Calculated properties

compound; symmetry; case; method; remark; result
Ca2AuO2I; R-3m; +1.5% biaxial strain in the (10-10) plane; TASK; -; 50th-percentile optical transition energy 8.439 eV
LiNbO3-type zinc metastannate; -; uniaxially strained by +1.2% along [1-100]; DFT-r2SCAN; -; cell volume per atom 11.3 Å3/atom
Co3Mn; P-6m2; -; DFT-PBEsol; doubtful; "density ρ 9.495 g/cc; ⟨d_NN⟩ 2.401 angstrom; length of lattice vector a 2.447 angstrom; lattice constant c 7.813 angstrom; mean Mn-site bond distance (CN = 12) 2.420 angstrom"
Cu2SiSe3; Cc, no. 9; +1.5% (100) biaxial strain; DFT-PBEsol; doubtful: the gap is so narrow that the bands may be inverted; electron effective mass m* 0.05 mₑ